| Compound | Symmetry | Method | Remark | ΔH_mix relative to Sr2SiO4 (Fddd) and Sr2SnO4 (Fddd) [meV per atom] |
|---|---|---|---|---|
| ordered Sr2Sn0.5Si0.5O4 | F222, orthorhombic | DFT-HSE06 | doubtful: it includes the strain energy of another functional's geometry | 22.11 |